Simulation summary

Q: What does r²SCAN+rVV10 on rescaled r²SCAN geometries give for B bound to the P vacancy in MoP (molybdenum monophosphide) [P-6m2, hexagonal] (B in 6-fold Mo coordination) (remark: not checked against measurements)?
A: The binding energy of interstitial boron to the vacancy excluding ZPE (positive for attraction) is 4.50 eV and the vacancy trap binding energy for the boron interstitial (attraction positive, r2SCAN ZPVE included) is 4.51 eV.

Task: estimate the r2SCAN result for B bound to the Si vacancy in ZrSi2 (zirconium disilicide) [Cmcm, orthorhombic] (lowest-energy Si site, B coordinated by 2 Si) (remark: not checked against measurements).
Answer: binding energy of interstitial boron to the vacancy excluding ZPE (positive for attraction) 3.02 eV and binding energy E_b between the vacancy and the B interstitial (zero-point vibrations included, positive if binding is favourable) 3.03 eV

Q: What does r²SCAN+rVV10 on rescaled r²SCAN geometries give for B trapped at a vacancy of Al in Ru2Al3 [I4/mmm] (the lowest of the inequivalent Al sites, B next to 4 Ru and 1 Al) (remark: not checked against measurements)?
A: The binding energy of interstitial boron to the vacancy excluding ZPE (positive for attraction) is 3.00 eV and the vacancy trap binding energy for the boron interstitial (attraction positive, r2SCAN ZPVE included) is 3.03 eV.

Q: What does r²SCAN+rVV10 on rescaled r²SCAN geometries give for B trapped at a vacancy of Nb in Nb4N3 [I4/mmm] (the lowest of the inequivalent Nb sites, B next to 5 Nb) (remark: not checked against measurements; a site further from the vacancy may bind it more)?
A: The binding energy of interstitial boron to the vacancy excluding ZPE (positive for attraction) is 0.12 eV and the vacancy trap binding energy for the boron interstitial (attraction positive, r2SCAN ZPVE included) is 0.14 eV.

Q: What does r2SCAN give for B trapped at a vacancy of Nb in NbAl3 [I4/mmm] (B next to 4 Al and 1 Nb) (remark: not checked against measurements; a site further from the vacancy may bind it more)?
A: The binding energy of interstitial boron to the vacancy excluding ZPE (positive for attraction) is -0.24 eV and the binding energy E_b between the vacancy and the B interstitial (zero-point vibrations included, positive if binding is favourable) is -0.20 eV.